Simulation summary

| compound | case | method | remark | result |
|---|---|---|---|---|
| H-covered Si(100)-p(2×1) with all dimers doubly occupied (one H per dimer Si) | surface Si atom (bonded to H and 2 Si, and to O of the adsorbate; 0.1 Å above the adsorbate-free surface's top heavy atom) beside intact adsorbed OH, areal coverage of 0.85 per square nanometer | r2SCAN+rVV10 | a bond of the surface opens | Si–H bond length 1.50 Å; minimum Si–Si bond length 2.35 Å; longest Si-Si bond distance 2.36 Å; bond length between surface Si and adsorbate O 1.66 Å |
| hydroxylated α-Al2O3(0001) (5.1 terminal OH/nm², 5.1 bridging OH/nm²) | Si atom (in C4H13N2Si; bonded to H and 2 N, and to O of the surface) of the adsorbed product of the step O-H* + SiH(NMe2)3 → O-SiH(NMe2)2* + HNMe2, areal coverage of 0.73 per square nanometer | r2SCAN+rVV10 | the product may have lower forms | Si–H bond length 1.49 Å; smallest bond length d(Si–N) 1.70 Å; longest Si–N bond 1.78 Å; Si(adsorbate)-O(surface) bond distance 1.60 Å; vertical distance above the highest heavy atom of the adsorbate-free surface 1.0 Å |
| bare (11-20) face of 4H-SiC | surface Si atom (bonded to H and 3 C; level with the adsorbate-free surface's top heavy atom) beside reacted PH3 (split into PH2 (on C) and H (on Si)), areal coverage of 0.93 per square nanometer | r2SCAN+rVV10 | other products may be lower | Si–H bond length 1.48 Å; smallest bond length d(Si–C) 1.82 Å; longest Si–C bond 1.92 Å |
| dried amorphous SiO2 surface with strained, exposed Si and a free OH density of 1.4 nm⁻² | Si atom (bonded to H and 3 N) of intact adsorbed SiH(NMe2)3, areal coverage of 0.69 per square nanometer | r2SCAN+rVV10 | one small patch, and a learned potential made the glass; the surface is metastable, as it has a lower form; at best metastable, as a reacted form is lower | Si–H bond length 1.46 Å; smallest bond length d(Si–N) 1.69 Å; longest Si–N bond 1.86 Å; vertical distance above the highest heavy atom of the adsorbate-free surface 0.6 Å |
| beta-Si3N4 (0001) (clean surface) | surface Si atom (bonded to H and 3 N; 0.2 Å below the adsorbate-free surface's top heavy atom; Si-N 1.74 to 1.77 Å; one of 2 alike) beside reacted trisilylamine (split into H6NSi3 (on N and Si) and 3 × H (on Si)), areal coverage of 0.67 per square nanometer | r2SCAN+rVV10 | the surface is metastable, as it has a lower form; other products may be lower | Si–H bond length 1.47 Å |